ZrMoCN (space group P3m1), under +4.5% shear between [0001] and [11-20]
functional: PBEsol
average distance from each atom to its closest neighbor: 2.179 Å
distance from zirconium to the closest atom in its first coordination shell: 2.257 Å
distance from Zr to its farthest first-shell neighbor: 2.408 Å

InGaN2 (space group P3m1), -1.5% uniaxial strain along [11-20]
functional: PBEsol
a-axis lattice constant: 3.355 Å
lattice constant c: 5.516 Å
ρ: 6.633 g/cm^3
average distance from each atom to its closest neighbor: 1.988 Å
distance from indium to the closest atom in its first coordination shell: 2.098 Å
distance from In to its farthest first-shell neighbor: 2.169 Å

Bi3Sb (space group Pm)
functional: PET-OMat-S (machine-learned potential)
wavenumber of the lowest-lying optical phonon at the Brillouin zone centre (negative if imaginary): 31.17 1/cm

Zr2CN (space group R-3m)
functional: SCAN
DOS near E_F (about ±0.2 eV): 0.242 states/eV per atom
avg. Fermi velocity v_F: 8.491 10⁵ m/s

KBaZrNbO6 (space group F-43m)
functional: LDA
calculated lowest direct band-gap energy E_dir: 2.229 eV

Ta6CN2 (space group P312), uniaxial strain ε = -1.2% along [0001]
functional: LDA
a-axis lattice constant: 5.292 Å
lattice constant c: 4.824 Å
ρ: 15.98 g/cm^3
average distance from each atom to its closest neighbor: 2.138 Å
distance from tantalum to the closest atom in its first coordination shell: 2.136 Å
distance from Ta to its farthest first-shell neighbor: 2.146 Å

Bi2S3 (space group R-3m), +2% [11-20] uniaxial strain, lateral dimensions fixed
functional: CHGNet 0.3.0+D3(BJ) (machine-learned potential)
E_strain: 1.126 meV atom⁻¹
uniaxial stress (tension positive): 0.798 GPa

ScInTe3, sheet
functional: PBE
average distance from each atom to its closest neighbor: 2.830 Å
height difference Δz between the highest and lowest atoms: 7.267 Å
a-axis lattice constant: 4.339 Å
mean first-shell distance ⟨R⟩ for the Te site: 2.907 Å